DFT results

At the r2SCAN+rVV10//rev-vdW-DF2 level, the reaction BH* → B* + H* on Rh(211) (remark: not checked against measurements; the slab's lower magnetic state isn't used) shows a ΔE of reaction with adsorbates at infinite separation of -0.34 eV.
At the HSE06 on r2SCAN geometries level, an In atom (neighbours O at 2.04, 2.08, 2.19, 2.19 and 2.24 Å; nearest metal Zn at 3.03 Å; 2.77 Å from the defect) at interstitial H (charge +1; as a hydroxyl; nearest metals Zn at 2.5 Å, In at 2.5 Å, In at 2.7 Å, In at 2.7 Å and In at 2.8 Å) in amorphous ternary oxide containing indium and zinc in a mole ratio of 1 to 2 (remark: such values missed their lab check, which had only other elements; a learned potential made the glass) shows a ¹¹⁵In quadrupolar coupling constant C_Q of -292 MHz and an electric field gradient asymmetry parameter of 0.71.
At the r2SCAN+rVV10 level, interstitial Ta in In3AlAs4 in P-43m (an ordered alloy) (remark: the spin is unsure; a lower state may be missing) shows a local magnetic moment on the Ta atom in charge state +1, within its PAW sphere of 1.09 μ_B.
According to rev-vdW-DF2, the reaction CHCHCHCHCCH* + O* → CHCCHCHCCH* + OH* on Mo(111) has a C-H bond length in the transition state (breaking bond) of 1.38 Å, a dTS(H-O), forming bond of 1.31 Å, a magnitude of the imaginary frequency at the transition state in the rigid-slab approximation of 1399 cm^-1, a q_ads(TS), net Bader charge of -3.46 e and a change in forward activation energy on including zero-point energy of -0.16 eV.
At the PBEsol on r2SCAN geometries level, the inversion domain boundary of the type IDB* on (10-10) in InN in P63mc (under 2% compressive biaxial strain in the plane) (remark: not checked against measurements) shows a planar fault energy of 250 mJ/m².
At the RPBE on rescaled r2SCAN geometries level, a free-standing 0.93 nm diameter [100] nanowire of RuSi in Pm-3m (16 atoms per repeat, as Ru8Si8) (remark: not checked against measurements) shows an energy ΔE above the bulk crystalline phase (T = 0 K) of 0.646 eV atom⁻¹ and an excess energy normalized by the nominal surface area at 0 K of 1.90 J/m².
According to RPBE-D3//r2SCAN+rVV10, TiCl4 adsorption on SH- and H-covered Ge(100)-2×1, one SH and one H per dimer, all SH on the same side of the row (adsorbed as the whole molecule, 0.78 per square nanometre) (remark: not checked against measurements) has an adsorption energy, defined as E(adsorbate/surface) − E(surface) − E(free adsorbate) of -0.36 eV.
At the transition-state theory on ωB97M-V//r2SCAN+rVV10 level, tetrakis(tert-butoxo)hafnium adsorbed on a full inhibitor layer of ethanol (bound by EtOH + OH* → C2H5O* + H2O; 5.9 per nm²) on amorphous HfO2 with 6.7 OH per nm² (1.19 nm² cell) (remark: not checked against measurements; crowded by its periodic images; one patch of a glass that a learned potential made; with estimated vibrations) shows an Arrhenius Ea for molecular desorption at 250 °C of 1.03 eV, a log10 of the molecular desorption rate constant in s⁻¹ at 150 °C of 8.6, a log10 of the molecular desorption rate constant in s⁻¹ at 250 °C of 10.9 and a log10 of the molecular desorption rate constant in s⁻¹ at 350 °C of 12.5.
According to optB88-vdW//rev-vdW-DF2, Al(N(CH3)2)(Me-amd) adsorbed on Al/Sc-terminated Al3Sc(111) (Me-amd: N,N'-dimethylacetamidinate) (remark: the same calculation in rev-vdW-DF2 missed its lab check) has a formation energy referenced to solid Al and gas-phase CH4, NH3 and H2 of 3.00 eV.
According to HSE06 ΔSCF on r2SCAN+rVV10 geometries, an N atom (in C2H11AlHfN3; bonded to H, Al and Hf; donating an H bond to N) of the adsorbed product of the step Hf-N-H* + AlMe3 → Hf-N-AlMe2* + CH4 (earlier: HfCl4 binds at N-H and loses Cl as HCl, then NH3 replaces the grafted group's Cl with NH2, releasing HCl (three times)) on β-Si3N4(0001) (6.0 NH2/nm², 6.0 NH/nm²) (coverage = 0.67/nm2) (remark: its lab check passed, but had no case like this; the product may have lower forms) has a N 1s binding energy (referenced to the vacuum level of the adsorbate-free surface, calibrated to one measured line) of 399.36 eV and a N 1s binding energy shift relative to the substrate peak of -1.08 eV.
At the optB88-vdW//rev-vdW-DF2 level, the reaction Ni(dmap)2* + O* → Ni(CH3N(CH2)CH2CH(CH3)O)(dmap)* + OH* on Ni(111) (dmap: 1-dimethylamino-2-propoxide) (remark: the same calculation in rev-vdW-DF2 missed its lab check) shows an activation energy relative to the separately adsorbed reactants of 1.47 eV.
According to HSE06 on r2SCAN+rVV10 geometries, h-BN-like bulk Al0.67Sc0.33N (layers kept flat) with 18.8% of the cations replaced by Mg and 6.25% of the N atoms removed for charge compensation (no applied stress, one SQS realization with cell contents Al23Sc16Mg9N45) (remark: not checked against measurements) has a relative energy with respect to the wurtzite phase of -22.2 meV per formula unit.
According to RPBE ΔSCF on r2SCAN+rVV10 geometries, an S atom (in C2H5S; bonded to C, and to 3 Ru of the surface) of the adsorbed product of the step EtSH → SEt* + H* (EtSH dissociates at a bond to H) on bare Ru(0001) (coverage 0.99 per nm²) (remark: its lab check passed, but had no case like this; the product may have lower forms) has a S 2p3/2 core-level binding energy (CLBE, Fermi-level reference, aligned to one measured peak) of 162.84 eV.
According to r2SCAN+rVV10, thiophene adsorbed on bare anatase TiO2(101) (adsorbed as the whole molecule, 0.86 per square nanometre) has an E_def(surface) of 0.06 eV, an E(adsorbate in adsorbed geometry) − E(relaxed free adsorbate) of 0.01 eV, an interaction energy of the strained adsorbate and surface in the distortion/interaction analysis of -0.75 eV and a nonlocal vdW term of the adsorption energy of -0.33 eV.
At the scalar-relativistic r2SCAN level, an isolated pair of neutral B and Zn atoms (lowest electronic state found, classical scattering by the repulsive part of the potential, B striking Zn at rest, by laboratory energy) (remark: not checked against measurements) shows a nuclear contribution to the stopping cross section at 117 eV of 54.1 eV Å², a nuclear contribution to the stopping cross section at 350 eV of 89.1 eV Å², a nuclear contribution to the stopping cross section at 1165 eV of 134 eV Å² and a nuclear contribution to the stopping cross section at 3496 eV of 161 eV Å².
At the B3LYP-D4/C-PCM with no outer waters level, the [Ce(C2H4O2)(OH)(H2O)7]³⁺ complex in water (capped square antiprismatic, singlet, ligand bound by 1 carboxyl O, protonated at carboxyl O; ligand, in any protonation state: acetate) shows a highest harmonic vibrational frequency of 3828 cm^-1.